First-principles data

W diffusion along the Σ5 (001) twist grain boundary in bcc Mo by DFT (PBEsol) (remark: the same calculation in r2SCAN missed its lab check) -> energy of the substitutional W above the most stable state of W there 0.00 eV, energy of the pair of substitutional W and a vacancy on Mo sites above the most stable state of W there 1.58 eV, energy of the W interstitial or interstitialcy above the most stable state of W there 2.05 eV